Simulation summary

With r2SCAN-D4/SMD//B3LYP-D4, we obtain for the wet-etch reaction in which liquid water breaks the Si-Si bond of silicon modeled as a SiH(OH)2-SiH3 cluster (direct mechanism in pure water, no adduct, 3 extra explicit H2O) (remark: this method missed its lab check; the change with temperature is unreliable) a log10 of the pseudo-first-order Eyring rate constant per bond in s⁻¹ at 80 °C in pure water of -1.2 and a log10 of the pseudo-first-order Eyring rate constant per bond in s⁻¹ at 160 °C in pure water of -0.2.
With LC-ωPBE-D3(BJ)/SMD//B3LYP-D4, we obtain for HF2⁻ attack on SiCl2(OH)-Cl in water leading to Si–Cl cleavage (associative attack at 1 molar etchant, with 3 more water molecules included explicitly) (remark: this method missed its lab check; the change with temperature is unreliable) a log10(k_Eyring/s⁻¹) per bond at 80 °C with 1 mol/L etchant of 5.3.
With ωB97M-V/C-PCM//B3LYP-D4, we obtain for the aqueous cleavage of the Ga-O bond of Ga(OH)2(H2O)-OGa(OH)2(H2O) (a cluster model of Ga2O3) by water (3 further explicit waters, in pure water, hydrolysis) (remark: this method missed its lab check; the change with temperature is unreliable; the metal has fewer neighbors than in many solids, so may react far more easily than its film; the metal may hold too few waters; ωB97M-V's barriers on metals are below measured ones; forms with a further bridge, which can be much lower, were left out) a log10 of the pseudo-first-order Eyring rate constant per bond in s⁻¹ at 80 °C in pure water of 8.8 and a log10 of the pseudo-first-order Eyring rate constant per bond in s⁻¹ at 160 °C in pure water of 7.8.
With ωB97M-V/C-PCM//B3LYP-D4, we obtain for the aqueous cleavage of the Hf-N bond of Hf(OH)3-NHHf(OH)3 (a cluster model of the oxidised surface of a nitride of Hf) by HF (3 further explicit waters, etchant at 1 mol/L, a path on which the metal first binds the new group) (remark: this method missed its lab check; the change with temperature is unreliable; rough, as its top isn't a saddle; the metal has fewer neighbors than in many solids, so may react far more easily than its film; the metal may hold too few waters; ωB97M-V's barriers on metals are below measured ones; forms with a further bridge, which can be much lower, were left out) a log10(k_Eyring/s⁻¹) per bond at 80 °C with 1 mol/L etchant of 5.6.
With LC-ωPBE-D3(BJ)/SMD//B3LYP-D4, we obtain for the HF-induced splitting of the Si–N bond in a water-solvated silicon nitride cluster (Si(NH2)F2-NH2) (associative attack at 1 molar etchant, with 3 more water molecules included explicitly) (remark: this method missed its lab check; the change with temperature is unreliable; ωB97M-V's Si-N barriers are far below those from measured etch rates) a log10(k_Eyring/s⁻¹) per bond at 80 °C with 1 mol/L etchant of 4.3.
With LC-ωPBE-D3(BJ)/SMD//B3LYP-D4, we obtain for the aqueous cleavage of the Si-H bond of Si(AsH2)(SiH3)(OH)-H (a cluster model of silicon with arsenic) by water (model with 3 extra explicit waters, reacting associatively in pure water) (remark: this method missed its lab check; the change with temperature is unreliable) a log10 of the pseudo-first-order Eyring rate constant per bond in s⁻¹ at 80 °C in pure water of -3.2 and a log10 of the pseudo-first-order Eyring rate constant per bond in s⁻¹ at 160 °C in pure water of -1.8.
With PBE0-D3(BJ)/SMD//B3LYP-D4, we obtain for the aqueous cleavage of the Zn-O bond of Zn(OH)(H2O)2-OZn(OH)(H2O)2 (a cluster model of an oxide of In, Ga, Zn or Sn, such as IGZO or ITO) by oxalic acid (microsolvated by 3 extra waters, 1 mol/L etchant, metal binds the entering ligand first) (remark: this method missed its lab check; the change with temperature is unreliable; the metal has fewer neighbors than in many solids, so may react far more easily than its film; the metal may hold too few waters; ωB97M-V's barriers on metals are below measured ones; forms with a further bridge, which can be much lower, were left out) a log10(k_Eyring/s⁻¹) per bond at 80 °C with 1 mol/L etchant of 9.8.
With LC-ωPBE-D3(BJ)/SMD//B3LYP-D4, we obtain for Si–O bond cleavage in SiF3-OSiH3 (a cluster model of SiO2) by H2F3⁻ in aqueous solution (associative attack at 1 molar etchant, with 3 more water molecules included explicitly) (remark: this method missed its lab check; the change with temperature is unreliable) a log10(k_Eyring/s⁻¹) per bond at 80 °C with 1 mol/L etchant of 6.4.
With PBE0-D3(BJ)/SMD//B3LYP-D4, we obtain for the cleavage of the Si–N bond by aqueous F⁻ in the Si(CH3)3-NHSiH3 cluster model of SiCN (1 M etchant, +3 explicit H2O, direct reaction, no adduct formed) (remark: this method missed its lab check; the change with temperature is unreliable; ωB97M-V's Si-N barriers are far below those from measured etch rates) a log10(k_Eyring/s⁻¹) per bond at 80 °C with 1 mol/L etchant of -4.4.
Calculations on the aqueous cleavage of the Si-O bond of Si(OSiH3)3-OH (a cluster model of SiO2) by F⁻ with NH4⁺ (3 further explicit waters, etchant at 1 mol/L, its parts already together, associative path) with r2SCAN-D4/SMD//B3LYP-D4 (remark: this method missed its lab check; the change with temperature is unreliable) yield a common logarithm of the transition-state theory (TST) rate per bond per second with 1 molar pre-associated etchant at 80 °C of 1.5.
With ωB97M-V/C-PCM//B3LYP-D4, we obtain for Ti–O bond cleavage in Ti(OH)3-OTi(OH)3 (a cluster model of TiO2) by NH3 in aqueous solution (microsolvated by 3 extra waters, 1 mol/L etchant, metal binds the entering ligand first) (remark: this method missed its lab check; the change with temperature is unreliable; the metal has fewer neighbors than in many solids, so may react far more easily than its film; the metal may hold too few waters; ωB97M-V's barriers on metals are below measured ones; forms with a further bridge, which can be much lower, were left out) a log10(k_Eyring/s⁻¹) per bond at 80 °C with 1 mol/L etchant of 4.2.
Calculations on the aqueous cleavage of the Si-O bond of Si(OH)3-OTi(OH)3 (a cluster model of a silicate of Ti) by HF with H3O⁺ (3 further explicit waters, etchant at 1 mol/L, its parts already together, associative path) with ωB97M-V/C-PCM//B3LYP-D4 (remark: this method missed its lab check; the change with temperature is unreliable; the metal has fewer neighbors than in many solids, so may react far more easily than its film; the metal may hold too few waters; forms with a further bridge, which can be much lower, were left out) yield a common logarithm of the transition-state theory (TST) rate per bond per second with 1 molar pre-associated etchant at 80 °C of 3.4.
With ωB97M-V/C-PCM//B3LYP-D4, we obtain for the H3PO4-induced splitting of the Si–N bond in a water-solvated silicon nitride cluster (Si(OH)3-NHSi(OH)3) (associative attack at 1 molar etchant, with 3 more water molecules included explicitly) (remark: this method missed its lab check; the change with temperature is unreliable; ωB97M-V's Si-N barriers are far below those from measured etch rates) a log10(k_Eyring/s⁻¹) per bond at 80 °C with 1 mol/L etchant of 5.6 and a log10(k_Eyring/s⁻¹) per bond at 160 °C with 1 mol/L etchant of 4.5.
Calculations on the aqueous cleavage of the Si-H bond of Si(SiH3)(NH2)(OH)-H (a cluster model of silicon with nitrogen) by OH⁻ (associative attack at 1 molar etchant, with 3 more water molecules included explicitly) with ωB97M-V/C-PCM//B3LYP-D4 (remark: this method missed its lab check; the change with temperature is unreliable) yield a log10(k_Eyring/s⁻¹) per bond at 80 °C with 1 mol/L etchant of 5.7.
With PBE0-D3(BJ)/SMD//B3LYP-D4, we obtain for the Si–N bond-breaking reaction between OH⁻ and a cluster mimicking silicon nitride (Si(NH2)F2-NHSiH3) under aqueous conditions (associative attack at 1 molar etchant, with 3 more water molecules included explicitly) (remark: this method missed its lab check; the change with temperature is unreliable; ωB97M-V's Si-N barriers are far below those from measured etch rates) a log10(k_Eyring/s⁻¹) per bond at 80 °C with 1 mol/L etchant of 4.5.
With ωB97M-V/C-PCM//B3LYP-D4, we obtain for the aqueous cleavage of the Si-O bond of SiF3-OSi(CH3)3 (a cluster model of a silylated oxide or low-k film) by H3PO4 (associative attack at 1 molar etchant, with 3 more water molecules included explicitly) (remark: this method missed its lab check; the change with temperature is unreliable) a log10(k_Eyring/s⁻¹) per bond at 80 °C with 1 mol/L etchant of 1.9 and a log10(k_Eyring/s⁻¹) per bond at 160 °C with 1 mol/L etchant of 1.8.
Calculations on Si–O bond cleavage in Si(OH)3-OSiH3 (a cluster model of SiO2) by H2SO4 in aqueous solution (explicit solvation by 3 extra waters, 1 molar etchant in preassociated form, associative channel) with r2SCAN-D4/SMD//B3LYP-D4 (remark: this method missed its lab check; the change with temperature is unreliable) yield a common logarithm of the transition-state theory (TST) rate per bond per second with 1 molar pre-associated etchant at 80 °C of 1.4 and a common logarithm of the transition-state theory (TST) rate per bond per second with 1 molar pre-associated etchant at 160 °C of 1.6.
Calculations on the aqueous cleavage of the B-N bond of B(OH)2-NHB(NH2)2 (a cluster model of boron nitride) by H3PO4 (3 further explicit waters, etchant at 1 mol/L, associative path) with ωB97M-V/C-PCM//B3LYP-D4 (remark: this method missed its lab check; the change with temperature is unreliable) yield a log10(k_Eyring/s⁻¹) per bond at 80 °C with 1 mol/L etchant of 5.2 and a log10(k_Eyring/s⁻¹) per bond at 160 °C with 1 mol/L etchant of 4.5.
Calculations on Ge-Ge bond oxidation by HO2⁻ in water (Ge cluster model GeH2(OH)-GeH3) (+3 explicit H2O, 1 M etchant, 1-step oxidation) with LC-ωPBE-D3(BJ)/SMD//B3LYP-D4 (remark: this method missed its lab check; the change with temperature is unreliable; ωB97M-V's barriers for Ge and SiGe are far above those from measured etch rates) yield a log10(k_Eyring/s⁻¹) per bond at 80 °C with 1 mol/L etchant of -5.1.
With PBE0-D3(BJ)/SMD//B3LYP-D4, we obtain for the aqueous cleavage of the Si-O bond of Si(CH3)3-OSi(OH)3 (a cluster model of a silylated oxide or low-k film) by water (helped by HF) (1 M etchant, +3 explicit H2O, direct reaction, no adduct formed) (remark: this method missed its lab check; the change with temperature is unreliable) a log10(k_Eyring/s⁻¹) per bond at 80 °C with 1 mol/L etchant of -5.0.
Calculations on the aqueous cleavage of the Ga-As bond of Ga(OH)2(H2O)-AsH2 (a cluster model of GaAs) by HBr (3 further explicit waters, etchant at 1 mol/L, its parts already together, a path on which the metal first binds the new group) with LC-ωPBE-D3(BJ)/SMD//B3LYP-D4 (remark: this method missed its lab check; the change with temperature is unreliable; the metal has fewer neighbors than in many solids, so may react far more easily than its film; the metal may hold too few waters; ωB97M-V's barriers on metals are below measured ones) yield a common logarithm of the transition-state theory (TST) rate per bond per second with 1 molar pre-associated etchant at 80 °C of 3.0.
With LC-ωPBE-D3(BJ)/SMD//B3LYP-D4, we obtain for the aqueous cleavage of the In-O bond of In(OH)2(H2O)-OSi(OH)3 (a cluster model of a silicate of In) by F⁻ (3 further explicit waters, etchant at 1 mol/L, a path on which the metal first binds the new group) (remark: this method missed its lab check; the change with temperature is unreliable; the metal has fewer neighbors than in many solids, so may react far more easily than its film; the metal may hold too few waters; ωB97M-V's barriers on metals are below measured ones; forms with a further bridge, which can be much lower, were left out) a log10(k_Eyring/s⁻¹) per bond at 80 °C with 1 mol/L etchant of 8.1.
With ωB97M-V/C-PCM//B3LYP-D4, we obtain for the cleavage of the Ge–H bond in the SiGe cluster model Ge(SiH3)2(OH)-H by aqueous F⁻ (associative attack at 1 molar etchant, with 3 more water molecules included explicitly) (remark: this method missed its lab check; the change with temperature is unreliable; ωB97M-V's barriers for Ge and SiGe are far above those from measured etch rates) a log10(k_Eyring/s⁻¹) per bond at 80 °C with 1 mol/L etchant of -8.7.
With ωB97M-V/C-PCM//B3LYP-D4, we obtain for the cleavage of the Si–Si bond in the Si cluster model SiH2(SiH3)-SiH3 by aqueous OH⁻ (associative attack at 1 molar etchant, with 3 more water molecules included explicitly) (remark: this method missed its lab check; the change with temperature is unreliable) a log10(k_Eyring/s⁻¹) per bond at 80 °C with 1 mol/L etchant of 4.7.
With LC-ωPBE-D3(BJ)/SMD//B3LYP-D4, we obtain for the aqueous cleavage of the Si-N bond of Si(NH2)2(OH)-NHSiH3 (a cluster model of silicon nitride) by water (helped by acetic acid) (associative attack at 1 molar etchant, with 3 more water molecules included explicitly) (remark: this method missed its lab check; the change with temperature is unreliable; probably overstates the barrier, as another protonated group would leave first; ωB97M-V's Si-N barriers are far below those from measured etch rates) a log10(k_Eyring/s⁻¹) per bond at 80 °C with 1 mol/L etchant of 7.0.
Calculations on Ga–N bond cleavage in Ga(OH)2(H2O)-NHGa(OH)2(H2O) (a cluster model of GaN) by NH3 in aqueous solution (microsolvated by 3 extra waters, 1 mol/L etchant, metal binds the entering ligand first) with r2SCAN-D4/SMD//B3LYP-D4 (remark: this method missed its lab check; the change with temperature is unreliable; the metal has fewer neighbors than in many solids, so may react far more easily than its film; the metal may hold too few waters; ωB97M-V's barriers on metals are below measured ones; forms with a further bridge, which can be much lower, were left out) yield a log10(k_Eyring/s⁻¹) per bond at 80 °C with 1 mol/L etchant of 4.5.
Calculations on the aqueous cleavage of the Si-O bond of Si(CH3)2F-OSiH3 (a cluster model of a low-k organosilicate) by acid hydrolysis with H3O⁺ (3 further explicit waters, etchant at 1 mol/L, associative path) with PBE0-D3(BJ)/SMD//B3LYP-D4 (remark: this method missed its lab check; the change with temperature is unreliable; probably too high, as the hydronium must stay beside the bond) yield a log10(k_Eyring/s⁻¹) per bond at 80 °C with 1 mol/L etchant of -3.4 and a log10(k_Eyring/s⁻¹) per bond at 160 °C with 1 mol/L etchant of -2.2.
With PBE0-D3(BJ)/SMD//B3LYP-D4, we obtain for the aqueous cleavage of the B-N bond of B(OH)2-NHBH2 (a cluster model of boron nitride) by H3PO4 (associative attack at 1 molar etchant, with 3 more water molecules included explicitly) (remark: this method missed its lab check; the change with temperature is unreliable) a log10(k_Eyring/s⁻¹) per bond at 80 °C with 1 mol/L etchant of -0.4 and a log10(k_Eyring/s⁻¹) per bond at 160 °C with 1 mol/L etchant of 0.1.
Calculations on the aqueous cleavage of the Si-O bond of Si(OSi(OH)3)2F-OSi(OH)3 (a cluster model of SiO2) by H3PO4 (associative attack at 1 molar etchant, with 3 more water molecules included explicitly) with PBE0-D3(BJ)/SMD//B3LYP-D4 (remark: this method missed its lab check; the change with temperature is unreliable) yield a log10(k_Eyring/s⁻¹) per bond at 80 °C with 1 mol/L etchant of 1.3 and a log10(k_Eyring/s⁻¹) per bond at 160 °C with 1 mol/L etchant of 1.1.
With ωB97M-V/C-PCM//B3LYP-D4, we obtain for the aqueous cleavage of the Ti-O bond of Ti(OH)2F-OTi(OH)3 (a cluster model of TiO2) by HF2⁻ (3 further explicit waters, etchant at 1 mol/L, a path on which the metal first binds the new group) (remark: this method missed its lab check; the change with temperature is unreliable; the metal has fewer neighbors than in many solids, so may react far more easily than its film; the metal may hold too few waters; ωB97M-V's barriers on metals are below measured ones; forms with a further bridge, which can be much lower, were left out) a log10(k_Eyring/s⁻¹) per bond at 80 °C with 1 mol/L etchant of 3.8.
With r2SCAN-D4/SMD//B3LYP-D4, we obtain for the aqueous cleavage of the Si-Si bond of Si(SiH3)2F-SiH3 (a cluster model of silicon) by HF2⁻ (3 further explicit waters, etchant at 1 mol/L, associative path) (remark: this method missed its lab check; the change with temperature is unreliable; B3LYP-D4 and ωB97M-V disagree, so the saddle may be misplaced) a log10(k_Eyring/s⁻¹) per bond at 80 °C with 1 mol/L etchant of 0.4.
With DLPNO-CCSD(T)/CBS//B3LYP-D4 plus ωB97M-V/SMD solvation, we obtain for the cleavage of the Hf-N bond by aqueous F⁻ in the Hf(OH)3-NH2 cluster model of an oxidized Hf nitride surface (microsolvated by 3 extra waters, 1 mol/L etchant, metal binds the entering ligand first) (remark: this method missed its lab check; the change with temperature is unreliable; the metal has fewer neighbors than in many solids, so may react far more easily than its film; the metal may hold too few waters; ωB97M-V's barriers on metals are below measured ones) a log10(k_Eyring/s⁻¹) per bond at 80 °C with 1 mol/L etchant of 5.5.